Calculated properties

cadmium zinc oxide (CdZn₅O₆) (space group Cm), neutral zinc vacancy (V_Zn) (site 2 of 5), 24-site supercell by PBEsol (remark: doubtful: the moment doesn't fit the electron count, so bands are partly filled on this k-mesh) => calculated widest gap near the Fermi level 0.595 eV, calculated gap between filled and empty levels 0.000 eV
TaNb₃Co₈Ga₄ intermetallic (space group Pm3̄m) by WC => magnetic moment 0.50 μB per atom
Y3AgPd8Bi4 (space group I4/mmm) by MS0 => density of states within about 0.4 eV of the Fermi level 0.456 states/eV per atom
Sc₃Sn intermetallic (space group Pm3̄m) by PET-MAD-S 1.6 (machine-learned potential) => volume 22.8 Å³ per atom
silver fluoride (AgF₂) (space group I4/mcm), (100) surface, 8.3 Å slab by r2SCAN => mean distance to the nearest neighbour 2.018 Å, distance between the film's outermost nuclei 7.326 Å, shortest distance between two atoms 1.956 Å
lanthanum platinum telluride (La₇Pt₂Te₂) (space group Imm2), zirconium-on-lanthanum substitution (Zr_La) (3-fold site), site fraction 1/21 by vdW-DF => density of states within about 0.4 eV of the Fermi level 1.126 states/eV per atom
Y2Se2Te (space group Immm), Sb substituting for Te, 1 in 7 by revM11 => calculated widest gap near the Fermi level 6.069 eV, calculated gap between filled and empty levels 6.069 eV, net spin moment of the cell 1 μB, largest spin moment on one atom 0.494 μB
SrCa3Ge2 (space group Pmc21) by HSE12s => calculated band gap 0.74 eV
Cu₂SiTe₃ (space group Cc), (010) surface, 18.7 Å slab by HISS => ionization energy 5.57 eV
YTiPt6 (space group P4/mmm), neutral Pt vacancy (next to 8 Pt and 4 Ti), 32-atom cell, from the pure elements by PET-MAD-S 1.6 (machine-learned potential) => formation energy 1.95 eV
YPd3AuB (space group P-31m), neutral Pd-on-Y antisite (18-fold site), 36-atom cell by r2SCAN+SOC => density of states within about 0.4 eV of the Fermi level 0.333 states/eV per atom
CaIrO3 (space group Cmcm) by rSCAN => density of states within about 0.4 eV of the Fermi level 0.523 states/eV per atom
La₃LuCo₂Sn₅ intermetallic (space group Cm) by PBEsol => volume 24.2 Å³ per atom
rubidium gold copper telluride (Rb₂AuCuTe₂), (100)-cut slab, ~8 Å thick, indexed on the ordered crystal's axes, outermost Rb replaced by Cs by PBEsol+SOC => calculated smallest direct gap 1.074 eV
Mg2Pt3Si (space group R-3m) by vdW-DF3-opt2 => density of states within about 0.4 eV of the Fermi level 0.260 states/eV per atom
MnGaSn intermetallic (space group I4/mmm), (001) surface, 18.3 Å slab by LDA => magnetic moment 0.66 μB per atom
scandium indium aluminum nitride (ScIn₂Al₂N₅) (space group Cm), neutral aluminum vacancy (V_Al) (site 2 of 2), 30-site supercell by HSE06 => calculated widest gap near the Fermi level 2.020 eV, calculated gap between filled and empty levels 0.000 eV, net spin moment of the cell 3 μB, largest spin moment on one atom 0.617 μB
lead tin selenide (Pb₃Sn₂Se₅) (space group Immm), (010) surface, 9.1 Å slab by HSE06 => calculated band gap 1.02 eV
V₉Ir intermetallic (space group C2/m), (010) surface, 8.4 Å slab by r2SCAN+rVV10 => work function 4.91 eV
Nb6Mo5Co (space group C2/m), neutral Co-on-Nb antisite (next to 1 Co and 7 Mo), 24-atom cell by r2SCAN+rVV10 => density of states within about 0.4 eV of the Fermi level 0.696 states/eV per atom, spin polarisation near the Fermi level 9.89 %, net spin moment of the cell 4.328 μB, largest spin moment on one atom 1.897 μB
NiGeO₃ (space group R3̄), (0001) surface, 18.2 Å slab by vdW-DF-cx => electron affinity 4.46 eV
NaBaBO₃ (space group C2/m), sulfur-on-oxygen substitution (S_O) (site 1 of 2), site fraction 1/24 by TM => calculated widest gap near the Fermi level 3.515 eV, calculated gap between filled and empty levels 3.515 eV
MgPd2 (space group Pnma), (100) surface, 10.9 Å film by LDA (remark: doubtful: it includes the strain energy of another functional's geometry) => surface energy 1.84 J/m²
scandium rhodium telluride (Sc₆RhTe₂) (space group P31m) by r2SCAN => lattice constant a 7.768 Å, lattice constant c 3.796 Å